DFT results

At the r2SCAN level, substitutional Ni on the Ru site at the Σ7(321)[-111] symmetric tilt grain boundary in CsCl-type RuAl (3.0 solute atoms per nm²) shows a shortest Ni-Al distance of 2.39 Å, a shortest Ni-Ru distance of 2.74 Å, a Bader charge of the Ni solute of -1.68 e and an expansion normal to the boundary, relative to the clean one of -0.12 Å.